Computed values

Calculations on rock salt BaTe (Fm-3m, cubic) with PBE0@PBE yield a calculated band gap of 2.8 eV.
Calculations on rhombohedral ordered GaAs₀.₈Sb₀.₂ (R3m, rhombohedral) with GGA-PBE yield a volume of 25 Å³/atom.
Calculations on a freestanding sheet of trigonal H₂FeO₂ (P-3m1, trigonal) (3-layer-thick film) with HSE yield an ionization energy of 2.5 eV.
Calculations on a (11-20) slab of hexagonal ZrBeSi (P6₃/mmc, hexagonal) (film thickness 7.4 Å) with GGA-PBE yield a surface energy of 2.3 J/m2.
With GGA-PBE, we obtain for a (101) slab of tetragonal TiV₄Si₃ (I4/mcm, tetragonal) (film thickness 4.2 Å) a work function of 4.2 eV.
Calculations on a (010) slab of orthorhombic Pt₅NiGe₃Si (Amm2, orthorhombic) (film thickness 3.5 Å) with GGA-PBEsol yield a surface energy of 1.0 J/m2.
Calculations on a (010) slab of orthorhombic Ru₅Pt (Pmmn, orthorhombic) (film thickness 6.4 Å) with r²SCAN yield a mean distance to the nearest neighbour of 2.597 Å, a distance between the film's outermost nuclei of 4.319 Å and a shortest distance between two atoms of 2.578 Å.
Calculations on a freestanding sheet of monoclinic WMo₂S₃Se₃ (Cm, monoclinic) (layer count 1) with optB88-vdW yield a calculated band gap of 1.7 eV.
With GGA-PBE, we obtain for a (100) slab of tetragonal TiVO₄ (P-42₁m, tetragonal) (film thickness 6.9 Å) a surface energy of 0.6 J/m2.
With HSE06@PBE, we obtain for tetragonal WS₃ (P4/ncc, tetragonal) a calculated smallest direct gap of 1.395 eV.
With r2SCAN+rVV10, we obtain for a freestanding sheet of beta-H₂NiO₂ (2-layer-thick film) a cleavage energy of 0.7 J/m2.
With GGA-PBE, we obtain for a neutral Nb vacancy in HfNbCN (R3m) (28-atom cell) a density of states within about 0.4 eV of the Fermi level of 0.264 states/eV per atom.
With GGA-PBE, we obtain for the (010) surface of CoAuSi2 (Pmn21) (11.0 Å film) a mean distance to the nearest neighbour of 2.341 Å, a distance between the film's outermost nuclei of 9.518 Å and a shortest distance between two atoms of 2.230 Å.
Calculations on orthorhombic K₃B₂TaNb₂O₁₂ (Amm2, orthorhombic) with r²SCAN yield a density of 4.403 g/cm³, a mean distance to the nearest neighbour of 1.841 Å, a lattice constant a of 3.902 Å, a lattice constant b of 15.28 Å, a lattice constant c of 8.826 Å and a mean distance from Ta to its 6 nearest neighbours of 1.977 Å.
With GGA-PBE, we obtain for Fe3NiSb3As5 (Pm) a calculated band gap of 0.0 eV.
Calculations on monoclinic BiSbSeTe₂ (P2/m, monoclinic) with PET-OMat-S+D3(BJ) (machine-learned potential) yield a formation energy of -0.3 eV/atom.